Simulation summary

PBEsol gives a sheet of BiSbTe3 (+1.5% biaxial strain in its plane) an average distance from each atom to its closest neighbor of 3.047 Å, a thickness between the outermost atoms of 7.308 Å, a minimum first-shell distance around Bi of 3.045 Å and a maximum first-shell bond length around bismuth of 3.229 Å.
PBE predicts that W2ReO9 (#65) (+1.5% uniaxial strain along [100], other dimensions held) has an average distance from each atom to its closest neighbor of 1.909 Å, a minimum first-shell distance around Re of 1.903 Å and a maximum first-shell bond length around rhenium of 1.910 Å.
PBE gives YGaAlN3 (#156) (on the lattice of YScAlN3) an average distance from each atom to its closest neighbor of 2.216 Å and an average Ga-site bond length (6 nearest neighbors) of 2.236 Å.
PBE predicts that Mn3CuAu2Sn2 (#38) (+2% uniaxial strain along [100], other dimensions held) has an average distance from each atom to its closest neighbor of 2.823 Å, a minimum first-shell distance around Au of 2.821 Å and a maximum first-shell bond length around gold of 3.095 Å.
PBE predicts that anduoite (RuAs2) (+3% biaxial strain in the (001) plane, other dimensions held) has an average distance from each atom to its closest neighbor of 2.538 Å, a minimum first-shell distance around Ru of 2.538 Å and a maximum first-shell bond length around ruthenium of 2.542 Å.
PBEsol predicts that Y4MnFe3Si4 (#115) (on the lattice of La4MnFe3Si4) has an average distance from each atom to its closest neighbor of 2.552 Å and an average distance from the Y site to its first coordination shell of 2.988 Å.
PBEsol predicts that zinc-blende BAs (+3.38% shear strain between [001] and [110]) has an average distance from each atom to its closest neighbor of 2.049 Å, a minimum first-shell distance around As of 2.049 Å and a maximum first-shell bond length around arsenic of 2.090 Å.
PBE predicts that GaAl3O6 (#148) (+2% biaxial strain in the (0001) plane, other dimensions held) has an average distance from each atom to its closest neighbor of 1.908 Å, a minimum first-shell distance around Al of 1.884 Å and a maximum first-shell bond length around aluminum of 2.044 Å.
PBE predicts that GeSiO4 (I-4) (+1.5% biaxial strain in the (110) plane, other dimensions held) has an average distance from each atom to its closest neighbor of 1.669 Å, a minimum first-shell distance around Ge of 1.772 Å and a maximum first-shell bond length around germanium of 1.772 Å.
PBEsol gives PdAuSn8 (C222) (+1.6% biaxial strain in the (010) plane, other dimensions held) an average distance from each atom to its closest neighbor of 2.813 Å, a minimum first-shell distance around Sn of 2.801 Å and a maximum first-shell bond length around tin of 3.072 Å.
PBEsol predicts that RuPtPdNi (Pmmm) (+1.5% shear strain between [001] and [010]) has an average distance from each atom to its closest neighbor of 2.647 Å, a minimum first-shell distance around Pt of 2.647 Å and a maximum first-shell bond length around platinum of 2.687 Å.
PBEsol predicts that MnAu2 (#139) (+3% biaxial strain in the (001) plane, other dimensions held) has an average distance from each atom to its closest neighbor of 2.809 Å and a minimum first-shell distance around Mn of 2.811 Å.
PBE+D3(BJ) predicts that TaNb3S8 (P2/m) (+2% biaxial strain in the (001) plane, other dimensions held) has an average distance from each atom to its closest neighbor of 2.476 Å, a minimum first-shell distance around S of 2.470 Å and a maximum first-shell bond length around sulfur of 2.486 Å.
PBEsol predicts that MgCdS2 (#156) (on the lattice of MgCdSe2) has an average distance from each atom to its closest neighbor of 2.591 Å and an average S-site bond length (4 nearest neighbors) of 2.605 Å.
rev-vdW-DF2 predicts that Pb3SeO6 (#11) (on the lattice of Pb3SO6) has an average distance from each atom to its closest neighbor of 1.969 Å.
PBE predicts that KLiBr3 (#161) (on the lattice of KAgBr3) has an average distance from each atom to its closest neighbor of 2.893 Å and an average Li-site bond length (6 nearest neighbors) of 2.693 Å.